initially unpassivated ZrN(100) with iodine adsorbed to an areal density of 4.8 atoms/nm², simulation cell with a 0.84 nm² cross-section parallel to the surface by r²SCAN+rVV10 (remark: from a provisional projection) => ICOHP(I-Zr), mean for added I bonded to 1 Zr -4.07 eV, ⟨ICOBI⟩(I–Zr), added I, CN_Zr = 1 0.90
amorphous multicomponent oxide with In, Ga and Zn cations in a mole ratio of 4:1:1, O atom (bonded to 3 In; 3.14 Å from the defect) at interstitial H (charge -1; as a hydroxyl; nearest metals Zn at 2.3 Å, In at 2.6 Å, In at 2.6 Å, Zn at 2.9 Å and In at 3.0 Å) by LAK on r²SCAN geometries (remark: such values missed their lab check; a learned potential made the glass; it may ionize in a larger cell; metals trap two of the electrons, and in HSE06 such forms are almost never as stable as charge +1) => ¹⁷O QCC (C_Q) 4.10 MHz
interstitial O near the a-Al₂O₃/a-InGaZnO₄ interface, site 3.0 Å into a-InGaZnO₄ as measured from interface 2, bonding partners 1 In + 1 O + 1 Zn and 1 Al + 2 In + 1 Zn in charge states 0 and -2, respectively by r2SCAN (remark: one site in one model; a metastable level in HSE06; the glass itself may hold the carrier; includes a wider rearrangement of the stack; not converged with the cell's size; its depth differs with its charge; the same calculation in HSE06 missed its lab check) => (-1/-2) charge transition level above the VBM of amorphous InGaZnO₄ 0.37 eV
gaseous Hf(NHMe)(NMe2)3, name: tris(dimethylamido)(methylamido)hafnium by PBE0-D3(BJ)//ωB97X-D3(BJ) (remark: not checked against measurements; the ion is at best metastable) => EA (adiabatic) -0.67 eV, anion VDE 0.35 eV
amorphous indium-zinc oxide (1:1 In:Zn), O atom (bonded to 4 In; 3.80 Å from the defect) at interstitial H (charge +1; as a hydroxyl; nearest metals Zn at 2.5 Å, In at 2.6 Å, In at 2.6 Å, In at 2.7 Å and In at 3.1 Å) by HSE06 on r²SCAN geometries (remark: such values missed their lab check; a learned potential made the glass; includes a lasting rearrangement of the glass) => ¹⁷O QCC (C_Q) 2.74 MHz
Mo(110), with half a layer of O in threefold hollows (2×1), C atom (in C6H14N; bonded to H, N and 2 C; C-N 1.49 Å, C-C 1.53 to 1.54 Å) of the adsorbed product of the step SiH3(NiPr2) → SiH3* + NiPr2*, coverage 0.89 per nm² by RPBE ΔSCF on r²SCAN+rVV10 geometries (remark: its lab check passed, but had no case like this; the product may have lower forms) => C 1s BE (vs. E_F, one-point calibration to experiment) 285.20 eV
otherwise H-covered Si(110), reaction GeCl3* + H* → GeCl2* + HCl(g) (elimination from an adsorbed fragment; the group's Cl leaves with the other site's H) at two bonded surface atoms (Si-GeCl3 and Si-H), 1.25 nm² cell by r²SCAN+rVV10 (remark: not checked against measurements) => reaction energy to the separated products 2.19 eV, reaction energy to the adsorbed products, before desorption 2.04 eV, volatile by-product desorption energy 0.15 eV
gas-phase ligand exchange Ru(acac)2(CO)2 + Al(CH3)2Cl → Ru(acac)Cl(CO)2 + Al(acac)(CH3)2, acac: acetylacetonate by PW6B95-D3(BJ)//ωB97X-D3(BJ) (ωB97X-V for some structures) (remark: not checked against measurements) => singlet TS enthalpy at 298 K with respect to the isolated reactants (step 1 of 2) -48.7 kJ/mol
non-crystalline SiO₂ with 4.1 F atoms per square nanometre, ligand transfer F* + HI → I* + HF, which hands I to a top Si atom (originally bonded to 3 O and 1 F), simulation cell with a 1.45 nm² cross-section parallel to the surface by r²SCAN+rVV10 (remark: one patch of a glass that a learned potential made; the surface is metastable, as it has a lower form) => r(I-Si) at the TS, bond formed 2.83 Å, r(H-F) at the TS, bond formed 1.06 Å, hydrogen-iodine distance in the transition-state geometry, for the bond that breaks 2.00 Å, fluorine-silicon distance in the transition-state geometry, for the bond that breaks 1.86 Å, lower bound on ν‡, the imaginary frequency at the saddle point 211 cm⁻¹
surface reaction TaI₅(a) → TaI₄(a) + I(a) on the Si termination of TaSi₂(101̄2) in the presence of 11.8 preadsorbed Si atoms per nm², 1.53 nm² of surface per periodic cell by harmonic transition-state theory on optB88-vdW//rev-vdW-DF2 (remark: the same calculation in rev-vdW-DF2 missed its lab check on clean surfaces' barriers; the saddle has no imaginary mode on a rigid slab; may be too fast, as any rise to the separated fragments isn't counted) => log10 of the reaction probability per incident gas molecule at 300 °C 0.0
hydroxylated m-HfO₂(001) surface at a bridging OH coverage of 7.6 nm⁻², band of the bend of OH bonded to two Hf (the highest in wavenumber of 3 such; one mode per cell) at the reacting site before the step O-H* + O-HfCl3* → (O)2HfCl2* + HCl (earlier: HfCl4 binds at O-H and loses Cl as HCl; one surface proton had also moved), cell covering 1.1 square nanometres by rev-vdW-DF2 (remark: such values missed their lab check in r2SCAN+rVV10) => harmonic frequency 1111 cm⁻¹
non-crystalline Hf₂Si₂O₅N₂, reaction Si-N + HCl → Si-Cl + H-N of one molecule with one Si-N bond, for one 1.75 Å bond between the attacked Si (bound to 2 O, 2 N) and the leaving N (bound to 3 Si, at 110° and 120° to the bond), selected for a low-energy transition state by r²SCAN on r²SCAN+rVV10 geometries (remark: the same calculation in r2SCAN+rVV10 missed its lab check on reaction energies; a learned potential made the glass; other bonds change too; the search is unsure in glasses with a metal; the attacked bond doesn't fully break) => energy of reaction from the separated gas molecule and glass, negative when energetically favored 0.80 eV
Zr-O bond scission of Zr(OSiH₃)₂(OH)-OSiH₃ by water in aqueous solution, as a cluster model of Zr silicate, hydrolysis in pure water, 3 additional explicit water molecules by LC-ωPBE-D3(BJ)/SMD//B3LYP-D4 (remark: this method missed its lab check; the change with temperature is unreliable; the metal has fewer neighbors than in many solids, so may react far more easily than its film; the metal may hold too few waters; ωB97M-V's barriers on metals are below measured ones; forms with a further bridge, which can be much lower, were left out) => log10(k_Eyring/s⁻¹) per bond at 80 °C in pure water 5.7, log10(k_Eyring/s⁻¹) per bond at 160 °C in pure water 6.9
hydroxylated α-Al2O3(0001), with 15.3 bridging OH per nm², reaction O-H* + Ta(NtBu)(NMe2)3 → O-Ta(NtBu)(NMe2)2* + HNMe2 (first ligand exchange), 1.37 nm² cell by rev-vdW-DF2//r²SCAN+rVV10 (remark: not checked against measurements; includes a rearrangement after desorption; other bonds change too) => volatile by-product desorption energy -1.12 eV
non-crystalline Al₃O₃N, reaction Al-O + NH3 → Al-NH2 + H-O of one molecule with one Al-O bond, a single 1.86 Å bond taken as typical, Al under attack has 5 Al–O and 1 Al–N bonds, leaving O bridges 3 Al with angles of 129° and 140° to the attacked bond by r²SCAN+rVV10 (remark: a learned potential made the glass; other bonds change too; includes a lasting rearrangement of the glass) => zero-point energy correction to the pre-reaction complex energy (relative to the free gas and the empty glass) 0.18 eV, zero-point contribution to the energy of reaction (referenced to the isolated molecule and pristine glass) 0.13 eV
gaseous Ta(OH)3, name: trihydroxotantalum by binary-encounter-Bethe (BEB) theory on G0W0 levels//ωB97X-D3(BJ) (remark: not checked against measurements) => 50 eV total electron ionisation (EI) cross-section 11.9 Å², 70 eV total electron ionisation (EI) cross-section 12.5 Å², 100 eV total electron ionisation (EI) cross-section 12.2 Å², 200 eV total electron ionisation (EI) cross-section 9.88 Å², 500 eV total electron ionisation (EI) cross-section 5.95 Å², 1000 eV total electron ionisation (EI) cross-section 3.65 Å²
reaction Si₃H₈* → SiH₃SiH₂* + SiH₃* on Si-terminated C54-TiSi₂(111) precovered with 3.7 N(CH₃)₂ per nm², 1.36 nm² of surface per periodic cell by r²SCAN+rVV10//rev-vdW-DF2 (remark: the same calculation in rev-vdW-DF2 missed its lab check on clean surfaces' barriers; the layer rearranges into a higher form than its reference, and a lower one may exist; a lower path, on which other bonds change too, may exist) => E_TS − E(separately adsorbed products) 1.48 eV
gaseous InO(OH), name: hydroxooxoindium by G0W0@ωB97X-D3(BJ)//ωB97X-D3(BJ) (remark: not checked against measurements) => negative of the energy of occupied level 2 relative to vacuum, counted from the highest, degenerate levels grouped 11.3 eV, negative of the energy of occupied level 3 relative to vacuum, counted from the highest, degenerate levels grouped 12.6 eV, negative of the energy of occupied level 4 relative to vacuum, counted from the highest, degenerate levels grouped 13.6 eV, negative of the energy of occupied level 5 relative to vacuum, counted from the highest, degenerate levels grouped 17.1 eV, negative of the energy of occupied level 6 relative to vacuum, counted from the highest, degenerate levels grouped 23.7 eV, negative of the energy of occupied level 7 relative to vacuum, counted from the highest, degenerate levels grouped 25.9 eV
amorphous indium-gallium oxide (1:1 In:Ga), O atom (of those within 4 Å) whose 1s level changes most at an O vacancy holding one H (charge +1) by LAK ΔSCF on r²SCAN geometries (remark: not checked against measurements; a learned potential made the glass; some sites aren't minima in HSE06; some sites include a lasting rearrangement of the glass) => 1σ scatter in ΔE_B(O 1s) over 24 sites 0.46 eV
a Si dangling bond (backed by three N) with B in place of the Si near the interface of Si3N4 on the polar faces of Al0.25Ga0.75N, 5.1 Å into the amorphous Si3N4 from interface 2, the N face, (000-1), of Al0.25Ga0.75N against Si3N4 by HISS (remark: one site in one model; shallow levels aren't counted) => equilibrium defect charge state across the full band gap of Al₀.₂₅Ga₀.₇₅N 0.00 e
In-O bond breaking by HF(aq) plus H₃O⁺(aq) in In₂O₃ modeled as an InF₂(H₂O)-OIn(OH)₂(H₂O) cluster, 3 extra explicit H2O, [preassociated etchant] = 1 M, via initial coordination of the entering group to the metal by ωB97M-V/C-PCM//B3LYP-D4 (remark: this method missed its lab check; includes the metal's uptake of water; the metal may hold too few waters; forms with a further bridge, which can be much lower, were left out) => Gibbs free energy of TS2 (In–O bond cleavage) relative to the separated reactants at 25 °C -144.3 kJ/mol, ΔG of the product complex vs. separated reactants (25 °C) -159.6 kJ/mol
aqueous cleavage of the Si-O bond of Si(OH)3-OGe(OH)3 (a cluster model of SiGe's oxide) by HF with HCl, 1 M pre-complexed etchant, +3 explicit H2O, associative route by ωB97M-V/SMD//B3LYP-D4 (remark: this method missed its lab check; the change with temperature is unreliable) => Gibbs free energy barrier at 80 °C (largest rise from the reactants or any preceding minimum) 64.8 kJ/mol, log10 k (Eyring, per bond, k in s⁻¹, 80 °C, 1 M preassociated etchant) 3.3
amorphous In2O3, In atom (bonded to 5 O; to 6 O without the defect; 2.78 Å from the defect) at interstitial H (charge -1; as H on metal; nearest metals In at 1.9 Å, In at 2.0 Å, In at 2.8 Å, In at 3.0 Å and In at 3.3 Å) by r2SCAN (remark: not checked against measurements; a learned potential made the glass; usually not the lowest form at this charge; without the cell's charged background, about 0.2 eV higher per unit of positive charge; with the core hole its sign may differ) => In 1s BE shift (initial state only) vs. mean In BE of the defect-free film 0.06 eV, change in the atom's initial-state In 1s binding energy on introducing the defect 0.13 eV
niobium disilicide (P6₂22), substitutional Rh impurity at the Nb site by optB86b-vdW on r²SCAN geometries (remark: not checked against measurements) => heat of solution of rhodium (references: bulk Rh and bulk Nb) 0.97 eV
surface decomposition of CHCHCHC* to CCHCHC* + H* on the Al termination of Ni₂Al₃(101̄1) by harmonic transition-state theory on rev-vdW-DF2 (remark: this method missed its lab check on barriers) => decadic logarithm of the forward rate coefficient in s⁻¹ at 200 °C -2.7, decadic logarithm of the forward rate coefficient in s⁻¹ at 300 °C 0.1, decadic logarithm of the forward rate coefficient in s⁻¹ at 400 °C 2.1, lg(k_rev/s⁻¹) at 300 °C, site-normalised, unit coverages 2.1
amorphous Ga-Zn oxide (Ga:Zn = 1:5), O atom (of a hydroxyl; neighbours Zn at 1.95 Å (which has 4 O), Zn at 2.03 Å (4 O); H at 0.967 Å; 0.97 Å from the defect) at interstitial H (charge -1; as a hydroxyl; nearest metals Zn at 2.5 Å, Zn at 2.5 Å, Zn at 3.3 Å, Zn at 3.4 Å and Zn at 3.6 Å) by HSE06 ΔSCF on r²SCAN geometries (remark: a learned potential made the glass; it may ionize in a larger cell; metals trap two of the electrons, and in HSE06 such forms are almost never as stable as charge +1; without the cell's charged background, about 0.2 eV higher per unit of positive charge) => O 1s core-level binding energy shift relative to the O average in the defect-free film 0.62 eV
pyridine adsorbed on AlN(0001), with OH on three in four of the top Al atoms and H2O on the rest, adsorbed without dissociation, 1.00/nm² by r²SCAN+rVV10 (remark: not checked against measurements; the slab has an unscreened polarization field; the surface is metastable, as it has a lower form) => adsorption energy (negative if bound) -0.61 eV
the transition state of the gas-phase protolysis RuOF3I + HI → RuOF2I2 + HF, singlet path by ωB97X-D3(BJ) => distance between the H and F atoms of the bond being made 1.46 Å, MBO of the forming H–F bond 0.16
the reaction SiI* + H* → HI* + Si* on Mo/Si-terminated tetragonal MoSi2(110) by rev-vdW-DF2 (remark: this method missed its lab check; no saddle was found on the path) => energy of the highest point on the proposed path relative to the reactants adsorbed separately 1.59 eV
rock salt Al0.75Sc0.25N with C on 4.17% of the anion sites and O on 4.17% of the anion sites, zero external stress, random alloy modelled by one Al₃₆Sc₁₂C₂N₄₄O₂ SQS by r²SCAN+rVV10 => average Bader charge per Al atom 2.53 e, average Bader charge per Sc atom 1.89 e, average Bader charge per N atom -2.38 e, average Bader charge per C atom -2.75 e, average Bader charge per O atom -1.62 e
indium arsenide (F4̄3m), biaxial tension, ε_xx = ε_yy, σ_zz = 0, z ⊥ (100) by RPBE => in-plane Cauchy stress (σ_1 + σ_2)/2 under 22% biaxial strain -2.34 GPa
polar orthorhombic (Pca21) Hf₀.₅Zr₀.₅O₂ with Li on 6.25% of the cation sites and compensating vacancies on 4.69% of the O sites, fully relaxed, one Hf₁₅Zr₁₅Li₂O₆₁ special quasirandom structure (SQS), single-domain, x_1 along the long axis and x_3 along P, with P referenced to fluorite by PBEsol (remark: not checked against measurements; the polar phase is strongly distorted) => d31 6.9 pm/V, d32 -5.3 pm/V, d15 3.7 pm/V, d24 15.1 pm/V